- Cd3Hg3Se2Te4 in Cm, -1.2% uniaxial strain along [010]: Stillinger-Weber (force field) strain energy per atom 0.731 meV atom⁻¹, uniaxial tensile stress (negative in compression) -0.618 GPa
- ordered Hf0.5Zr0.5S2 in P-3m1, (0001) biaxial strain, ε = +2.25%: rev-vdW-DF2 average volume per atom 23.1 Å3/atom